CrMoN₂ (P3̄m1) by BLYP → formation energy per atom -0.6 eV atom⁻¹